Computed values

Formula  Symmetry  Case  Method  Remark  Result  experiment
Co₂FeAl(110)/CoAl(110) interface  -  -  r²SCAN+rVV10  -  ideal work of separation (W_sep) 5.56 J/m²; shortest interatomic distance across the interface 2.43 angstrom; work function of Co₂FeAl minus that of CoAl -0.145 eV  -
SrCaGe(100)/SrAu₂O₄(110) interface  -  -  r²SCAN+rVV10  -  ideal work of separation (W_sep) 3.42 J/m²; shortest interatomic distance across the interface 2.11 angstrom; interface dipole potential step ΔV -2.84 eV  -
SrHg(100)/TiAlN₂(001) [rock salt (100)] interface  -  -  r²SCAN+rVV10  -  ideal work of separation (W_sep) 1.34 J/m²; shortest interatomic distance across the interface 2.79 angstrom; work function of SrHg minus that of TiAlN₂ 2.24 eV  -
WTeS on PtTeSe  -  -  r²SCAN+rVV10 with HSE06 band edges  -  Ec(WTeS) - Ec(PtTeSe) 0.144 eV  -
cubic perovskite BaMoO₃  -  -  DFT (r2SCAN)  -  density ρ 7.01 g/cm^3; E_hull (compound itself excluded from the hull) -26 meV/atom; crystal binding energy relative to isolated atoms 5.87 eV per atom; density of states at the Fermi level 0.31 per eV per atom  density 7.08 g/cm³ (cubic perovskite, theoretical density)
PbS(100)/ScPdSb(100) heterojunction  -  -  r²SCAN+rVV10 with HSE06 band edges  -  Ev(PbS) - Ev(ScPdSb) -0.758 eV; Ec(PbS) - Ec(ScPdSb) -0.715 eV  -
Ti₅N₂  C2/c  (21-1) face  DFT (r2SCAN)  -  work function Φ 3.21 eV  -
I4/mmm Ba2SnO4(001) on P4mm BaTiO3(100)  -  -  r²SCAN+rVV10  -  ideal work of separation (W_sep) 2.80 J/m²; shortest interatomic distance across the interface 1.97 angstrom; interface dipole potential step ΔV -3.16 eV  -
gallium monophosphide (GaP)  -  -  HSE06 with spin-orbit coupling where it matters, at 300 K  -  density of states effective mass for electrons mde with the HSE06 hybrid functional 1.40 m_e  -
amorphous SiO₂/HfO₂ interface modified by a layer of silver oxide  -  -  DFT (r2SCAN)  a learned potential made the glass  gate threshold voltage shift -0.943 V; Δt (thickness added to the stack) 1.91 angstrom; E_form per cation w.r.t. crystalline oxide -0.014 eV  -
Cmcm FeAl6(100) on F-43m YNiBi(110)  -  -  r²SCAN+rVV10 with HSE06 band edges  this method failed a lab check: a barrier's change between two metals on one substrate  electron injection barrier 0.296 eV; hole injection barrier -0.0765 eV  -
KYS₂(10-11)/Si(100) interface, coincidence cell 3  -  -  r²SCAN+rVV10  -  ideal work of separation (W_sep) 1.15 J/m²; shortest interatomic distance across the interface 2.19 angstrom; interface dipole potential step ΔV -2.07 eV  -
CsCuO(100)/CsGeI₃(11-20) heterojunction  -  -  r²SCAN+rVV10 with HSE06 band edges  -  Ev(CsCuO) - Ev(CsGeI₃) 0.475 eV; Ec(CsCuO) - Ec(CsGeI₃) 1.59 eV  -
YPO₄(100)/YVO₄(100) interface  -  -  r²SCAN+rVV10  -  ideal work of separation (W_sep) 1.80 J/m²; shortest interatomic distance across the interface 2.24 angstrom; interface dipole potential step ΔV 0.0546 eV  -
TiS₂(0001)/BAs(111)B interface  -  -  r²SCAN+rVV10  -  ideal work of separation (W_sep) 0.737 J/m²; shortest interatomic distance across the interface 1.97 angstrom; interface dipole potential step ΔV 1.03 eV  -
P63/mmc La(0001) on P-3m1 BaMg2As2(0001), fit 2  -  -  r²SCAN+rVV10  this method failed a lab check: work of separation  ideal work of separation (W_sep) 1.37 J/m²  -
I4/mmm Dy2O2Te(103) on P4mm BaTiO3(110)  -  -  r²SCAN+rVV10 with HSE06 band edges  4f levels left out  Ev(Dy₂O₂Te) - Ev(BaTiO₃) 2.58 eV; Ec(Dy₂O₂Te) - Ec(BaTiO₃) 0.964 eV  -
Ti3Cu on amorphous HfSiO4  -  -  DFT (r2SCAN)  a learned potential made the glass  workfunction of the detached gate metal 3.50 eV; rigid work of separation 2.63 J/m²  -
ThOS(001)/Ge(100) heterojunction  -  -  r²SCAN+rVV10 with HSE06 band edges  -  Ev(ThOS) - Ev(Ge) -2.21 eV; Ec(ThOS) - Ec(Ge) -1.04 eV  -
V₂MoO₈(010)/PbTi₃O₇(100) interface  -  -  r²SCAN+rVV10  -  ideal work of separation (W_sep) 1.00 J/m²; shortest interatomic distance across the interface 1.85 angstrom; interface dipole potential step ΔV 1.32 eV  -
Cr contact to InAlP₂(001)  -  -  r²SCAN with HSE06 band edges  this method failed a lab check: a barrier's change between two contacts on one III–V crystal; this method failed a lab check: a barrier's change between two nitrides or other such compounds on Si or Ge  electron injection barrier 0.965 eV; hole injection barrier 1.27 eV  -
KNdS₂(0001)/Sb₂Te₂Se(0001) interface  -  -  r²SCAN+rVV10  -  ideal work of separation (W_sep) 0.230 J/m²; shortest interatomic distance across the interface 3.70 angstrom; interface dipole potential step ΔV -1.55 eV  -
Ar(111)/hexagonal Si₃N₄(0001) heterojunction  -  -  r²SCAN+rVV10 with HSE06 band edges  -  Ev(Ar) - Ev(Si₃N₄) -4.26 eV; Ec(Ar) - Ec(Si₃N₄) 0.358 eV  -
BeSe(110)/SnO(001) interface, coincidence cell 2  -  -  r²SCAN+rVV10  -  ideal work of separation (W_sep) 0.359 J/m²; shortest interatomic distance across the interface 2.56 angstrom; interface dipole potential step ΔV 0.938 eV  -